Computed values

crystal & space group & functional & D(E) averaged from about 0.4 eV below to about 0.4 eV above E$_{F}$ [states/eV per atom] \\
\hline
ZnInAl$_{3}$ & Cm, monoclinic & HSE & 0.348 \\
Zr$_{4}$FeCo & I422, tetragonal & GGA-PBEsol & 1.089 \\
ordered Zr$_{4}$Hf$_{0.5}$Ti$_{0.5}$Ga & I4/mmm, tetragonal & r²SCAN+rVV10+SOC & 1.124 \\
BeRu$_{3}$Ti$_{4}$ & Im$\bar{3}$m, cubic & LDA & 0.393 \\